* Cs1 F3 N1 Ta1 [P-62m, #189]: r²SCAN+rVV10 ΔEf -2.65 eV per atom
* BaMgSi [P4/nmm]: DFT-r2SCAN (remark: only rough, in a semimetal) ωp,mid/ωp,max (principal values) 1
* KSb2(PO4)(SO4)2 [P-1]: DFT-r2SCAN volumetric mass density 3.68 g/cc, energy above the convex hull of competing phases -5 meV/atom, energy of cohesion 4.50 eV per atom
* Al2 In1 N3 [Cmc2_1, #36]: DFT-HSE06 computed Eg (direct) 3.55 eV, volumetric mass density 4.94 g/cc, energy above the convex hull of competing phases 34 meV/atom